DFT results

MgTiF6 [Fm-3m], on the lattice of MgHfF6 by DFT (PBEsol) → theoretical VBM–CBM gap 4.52 eV
Ag2CdPbS2Se2 [Fmm2], +3.6% shear strain between [100] and [010] by HSE12+SOC (remark: doubtful) → theoretical VBM–CBM gap 0.52 eV
Mg2O6SiSn [R3] by CAM-B3LYP → theoretical VBM–CBM gap 8.63 eV
Bi2BrClSe2 [Pm] by DFT-LDA → theoretical VBM–CBM gap 0.96 eV
CuIrTi [Cmcm], fixed ZrIrCu cell by HSEsol+SOC → theoretical VBM–CBM gap 0.00 eV
ScLiSe2 [P-3m1] by HSE06 hybrid DFT → theoretical VBM–CBM gap 1.91 eV
AuBiW2O8 [I-4] by DFT-LDA → theoretical VBM–CBM gap 1.58 eV
In2S2Se2Sr [Cccm] by HSE12 → theoretical VBM–CBM gap 3.20 eV